Simulation summary

Formula  Case  Functional  Mean coordination bond length ⟨Ru–NH3⟩ [Å]  Ru–water bond distance (avg.) [Å]  Number of H-bonds donated to outer-shell waters  Number of solute–outer water hydrogen bonds with the solute as acceptor
aqueous [Ru(NH3)5(H2O)2]⁴⁺  capped trigonal prismatic, singlet  B3LYP-D4/C-PCM with 12 explicit outer waters  2.119  2.089  14  1